Calculated properties

Calculations on the gas-phase dissociative electron attachment e⁻ + IrO2I2 → IrO2I + I⁻ with B2GP-PLYP-D3(BJ)//ωB97X-D3(BJ) (remark: not checked against measurements; spin-contaminated) yield an E_th (thermochemical, 0 K) of -2.63 eV.

With CCSD(T)//ωB97X-D3(BJ), we obtain for the gas-phase dissociative ionization e⁻ + W(CO)2(PH3) → W(CO)(PH3)⁺ + CO + 2 e⁻ (remark: not checked against measurements; a large triples correction) an E_th (thermochemical, 0 K) of 8.98 eV.

Calculations on the gas-phase dissociative electron attachment e⁻ + MoSF3 → MoSF2⁻ + F with PBE0-D3(BJ)//ωB97X-D3(BJ) (remark: not checked against measurements) yield an E_th (thermochemical, 0 K) of 2.38 eV.

With ωB97M-V//ωB97X-D3(BJ), we obtain for the gas-phase dissociative ionization e⁻ + InCl3(thf) → InCl2(thf)⁺ + Cl + 2 e⁻ (thf: tetrahydrofuran) (remark: not checked against measurements) an E_th (thermochemical, 0 K) of 10.73 eV.

Calculations on the gas-phase dissociative electron attachment e⁻ + MoCpH(CO)3 → MoCp(CO)3 + H⁻ with B2GP-PLYP-D3(BJ)//ωB97X-D3(BJ) (remark: not checked against measurements) yield an E_th (thermochemical, 0 K) of 2.30 eV.

With r2SCAN-D4//ωB97X-D3(BJ), we obtain for the BO⁺ + F + 2e⁻ channel in electron ionization of gaseous BOF (remark: not checked against measurements) an E_th (thermochemical, 0 K) of 20.04 eV.

With CCSD(T)//ωB97X-D3(BJ), we obtain for the gas-phase dissociative electron attachment e⁻ + acac → CH3CCHC(O)CH3 + O⁻ (parent molecule: the neutral radical of the acetylacetonato ligand) (remark: not checked against measurements) an E_th (thermochemical, 0 K) of 3.98 eV.

With PBE0-D3(BJ)//ωB97X-D3(BJ), we obtain for the gas-phase dissociative electron attachment e⁻ + InMe2(NC4H8) → InMe(NC4H8)⁻ + CH3 (ligand: pyrrolidino) (remark: not checked against measurements) an E_th (thermochemical, 0 K) of 1.07 eV.

With CCSD(T)//ωB97X-D3(BJ), we obtain for dissociative electron attachment to gas-phase TaH₂Cl₂ yielding H⁻ and TaHCl₂ (remark: not checked against measurements) an E_th (thermochemical, 0 K) of 2.25 eV.

With CCSD(T)//ωB97X-D3(BJ), we obtain for the gas-phase dissociative electron attachment e⁻ + B(vinyl) → B⁻ + C2H3 (remark: not checked against measurements) an E_th (thermochemical, 0 K) of 3.96 eV.

With B2GP-PLYP-D3(BJ)//ωB97X-D3(BJ), we obtain for dissociative ionization of gaseous InF₃(C₂H₄) into InF₂(C₂H₄) + F⁺ + 2 e⁻ by electron impact (remark: not checked against measurements) an E_th (thermochemical, 0 K) of 22.00 eV.

With PBE0-D3(BJ)//ωB97X-D3(BJ), we obtain for the gas-phase dissociative ionization e⁻ + OtBu → tBu⁺ + O + 2 e⁻ (parent molecule: tert-butoxyl radical) (remark: not checked against measurements) an E_th (thermochemical, 0 K) of 10.60 eV.